DFT results

gaseous Mn(CO)4⁻, triplet, anion of: tetracarbonylmanganese | ωB97X-D3(BJ) | Hirshfeld charge on Mn: -0.14 e | lowest carbonyl ligand Hirshfeld charge q(CO): -0.22 e | most positive Hirshfeld charge on a single CO ligand: -0.21 e | net Hirshfeld spin population at the Mn site: 1.24 | min. Hirshfeld spin pop., single carbonyl ligand: 0.06 | highest Hirshfeld spin population on one carbonyl ligand: 0.33
amorphous mixed oxide of indium, gallium and zinc in the atomic proportions 1:1:2, In atom (bonded to 6 O; 3.69 Å from the defect) at interstitial H (charge +1; as a hydroxyl; nearest metals Ga at 2.4 Å, Zn at 2.6 Å, Zn at 2.8 Å, Ga at 2.8 Å and In at 3.0 Å) | r2SCAN (remark: not checked against measurements; a learned potential made the glass; without the cell's charged background, about 0.2 eV higher per unit of positive charge; with the core hole its sign may differ) | initial-state indium 1s core-electron binding energy minus its mean value in the film without defects: -0.04 eV | In 1s binding energy shift without final-state effects, relative to the same atom in the absence of the defect: -0.06 eV
amorphous SiOCN containing 11 atomic percent hydrogen (modeled as Si40O40N18C10H14), reaction Si-N + HCl → Si-Cl + H-N of one molecule with one Si-N bond, attack on Si bonded to 1 O and 3 N, at one 1.72 Å bond chosen for a low-energy TS, the leaving N linked to 1 H and 2 Si with angles of 116° and 116° to that bond | r²SCAN+rVV10 (remark: the glass is a bond-switching model; the attacked bond doesn't fully break) | ZPE correction to ΔE_rxn (relative to the separated gas molecule and glass): 0.19 eV
AlN(10-10) passivated with NH2 on Al and H on N, one on each top-layer atom, reaction N-AlCl2* + NH3 → N-AlCl(NH2)* + HCl (co-reactant's ligand exchange; following N-H* + AlCl3 → N-AlCl2* + HCl; the grafted Al is bonded to one N and two NH2 of the surface), surface cell area 0.93 nm² | RPBE//r²SCAN+rVV10 (remark: r2SCAN+rVV10 missed its lab check on barriers; a higher saddle may lie on the way) | E_a from the adsorbed state: 0.85 eV | ΔE_TS with reactants at infinite separation as reference: 0.87 eV | reverse reaction barrier measured from an intermediate: 0.61 eV | overall reaction barrier, maximum energy rise from any state to a subsequent state, including product desorption: 1.03 eV
adsorbed MoOI2 on silicon-terminated MoSi2(10-11) (hexagonal polymorph) | rev-vdW-DF2 | shortest Mo-Si distance (adsorbate Mo, surface Si): 2.40 Å | shortest Mo(adsorbate)–Mo(surface) bond length: 2.55 Å | shortest I-Si distance (adsorbate I, surface Si): 2.77 Å | shortest O-Si distance (adsorbate O, surface Si): 1.72 Å | shortest O-Mo distance (adsorbate O, surface Mo): 2.16 Å | longest Mo–I bond in the adsorbed species: 2.85 Å
Si dangling bond (backed by three Si) with added SH near the interface of HfO2 on Si(001), 0.6 Å below the upper HfO2/Si(001) interface (interface 1), in the Si | HISS (remark: one site in one model; a nearby site is lower; a lower state of another sort isn't counted; the site was built around H, so may be tight; a lower structure may be missing; not checked against measurements) | binding energy (positive if bound) relative to a free SH radical (Fermi level at the VBM of Si): 2.01 eV
isolated K⁰–Os⁰ atom pair, lowest-lying state found, unrestricted orbitals | scalar-relativistic r²SCAN | twice the total spin projection (2S_z) at 1.3 Å: 1 | twice the total spin projection (2S_z) at 1.4 Å: 1 | twice the total spin projection (2S_z) at 1.5 Å: 1 | twice the total spin projection (2S_z) at 1.6 Å: 1 | twice the total spin projection (2S_z) at 1.8 Å: 1 | twice the total spin projection (2S_z) at 2 Å: 3
dried amorphous SiO2, with strained, exposed Si and 1.4 free OH per nm², Hf atom (bonded to 4 Br, and to O of the surface) of intact adsorbed HfBr4, coverage 0.69 per nm² | r²SCAN ΔSCF on r²SCAN+rVV10 geometries (remark: not checked against measurements; one small patch, and a learned potential made the glass; the surface is metastable, as it has a lower form; at best metastable, as a reacted form is lower; less sure for a transition metal in a compound) | Hf 4f7/2 binding energy shift relative to Hf bonded to 4 Br in gas-phase HfBr4: -0.67 eV | initial-state contribution to the Hf 4f7/2 core-level shift relative to Hf bonded to 4 Br in gas-phase HfBr4: 0.00 eV | core-hole screening part of the Hf 4f7/2 CLS relative to Hf coordinated to 4 Br in an isolated HfBr4 molecule: -0.67 eV
post-reaction complex for the gas-phase ligand metathesis NbF5 + Al(C2H5)3 → Nb(C2H5)F4 + Al(C2H5)2F, total electron spin 0 | PW6B95-D3(BJ)//ωB97X-D3(BJ) (remark: not checked against measurements) | relative enthalpy ΔH at 298 K (isolated reactants taken as zero): -183.4 kJ/mol
gas-phase dissociative ionization e⁻ + InBr3(NCMe) → InBr3 + MeCN⁺ + 2 e⁻, NCMe: acetonitrile | r²SCAN-D4//ωB97X-D3(BJ) (remark: not checked against measurements) | thermodynamic threshold energy at 0 K: 12.54 eV
magnesium at the Σ9 (114)[1-10] symmetric tilt grain boundary in bcc molybdenum, solute coverage of one atom per 0.84 nm² | RPBE (remark: the same calculation in r2SCAN missed its lab check) | solute segregation energy to the lowest-energy site from a substitutional site in bulk Mo (negative if bound): -1.07 eV
I/ZrSi2(021) adatom layer (Si-terminated substrate, axes c < a < b), 0.92 nm² surface supercell | RPBE//rev-vdW-DF2 (remark: not checked against measurements; the surface itself rearranges; at best metastable in rev-vdW-DF2) | adsorbate formation energy averaged over the layer, 7.6 nm⁻², with the chemical potential set by I2(g): -0.70 eV
B in place of one Ru atom 0.2 Å below the Ru/Si-terminated CsCl-type RuSi(110) surface, B relaxes off the site | BEEF-vdW on rescaled rev-vdW-DF2 geometries (remark: the same calculation in rev-vdW-DF2 missed its lab check on pure metals) | reaction energy of B-for-Ru substitution by BH3 gas, with 3/2 H2(g) and solid Ru as by-products: 1.52 eV | segregation energy ΔE_seg referenced to a like site 4.2 Å beneath the surface (negative values favour this site): -1.54 eV
monoclinic Hf0.5Zr0.5O2, space group P21/c, with In on 12.5% and Ta on 12.5% of cation sites, unstressed, disorder represented by a single Hf12Zr12In4Ta4O64 quasirandom cell | r2SCAN | mean static dielectric constant at fixed strain: 19.6 | ε_min^S (static, smallest principal value): 15.9 | intermediate principal static dielectric constant at constant strain: 20.7 | largest eigenvalue of the static dielectric tensor at fixed strain: 22.2
PO2⁺ + Br + 2e⁻ channel in electron ionization of gaseous PO2Br | CCSD(T)//ωB97X-D3(BJ) (remark: not checked against measurements) | thermodynamic threshold energy at 0 K: 13.47 eV
Mo solute at the (11-22)[1-100] STGB in hcp Ru, substitutional at Ru site, 1.06 solute atoms/nm² | r2SCAN | shortest Mo-Ru contact: 2.66 Å | net Bader charge of the Mo solute atom: 0.84 e | change in grain boundary normal expansion with respect to the clean boundary: 0.01 Å
gaseous N,N'-dimethylacetamidine (HMe-amd), N atom (bonded to 2 C), isolated, in vacuum | r²SCAN+rVV10 | min. N-C bond distance: 1.28 Å | N-C bond length (max): 1.45 Å
amorphous form of InGaZnO4, O atom (bonded to 1 In and 2 Ga; 3.12 Å from the defect) at interstitial H (charge -1; as H on metal; nearest metals In at 1.8 Å, Zn at 2.0 Å, Ga at 2.9 Å, Ga at 3.0 Å and Ga at 3.2 Å) | LAK on r²SCAN geometries (remark: such values missed their lab check; a learned potential made the glass; usually not the lowest form at this charge; includes a lasting rearrangement of the glass) | C_Q(¹⁷O): 5.52 MHz
GeH4 at the OH-terminated 4H-SiC(0001) surface, one OH per topmost Si, molecularly adsorbed at 1.02 per nm² | r²SCAN+rVV10 (remark: an idealized termination) | d_min(Ge_ads···O_surf), nonbonded: 3.26 Å | largest adsorption-induced change in Ge-H bond length: 0.003 Å
TiCp(NMe2)3 adsorbed on bare C54-TiSi2(001), molecularly adsorbed at 0.64 per nm² | rev-vdW-DF2 (remark: the thin slab distorts; the surface is metastable, as it has a lower form) | shortest adsorbate–surface H–Ti distance: 2.19 Å
gaseous TeMe(SH), name: methyl(sulfanyl)tellurium | r²SCAN-D4//ωB97X-D3(BJ) (remark: not checked against measurements) | vertical IP: 8.23 eV | adiabatic ionization energy: 7.79 eV | adiabatic electron affinity: 0.95 eV | VDE (anion): 1.77 eV
HfCl4 adsorbed on bare monoclinic WO3(001), coverage 0.92 per nm², intact | r²SCAN+rVV10 (remark: not checked against measurements) | adsorption energy (negative if bound): -1.59 eV
amorphous indium-zinc oxide (2:1 In:Zn), O atom (bonded to 2 In and 2 Zn at 2.01 to 2.15 Å), sample 1, generated by quenching, no defect introduced | LAK on r²SCAN geometries (remark: such values missed their lab check; a learned potential made the glass) | C_Q(¹⁷O): -1.97 MHz
single copper adatom on an unsupported perfect monolayer of h-BN | rev-vdW-DF2 on r²SCAN+rVV10 geometries (remark: not checked against measurements) | through-sheet diffusion barrier from where the atom lands: 6.51 eV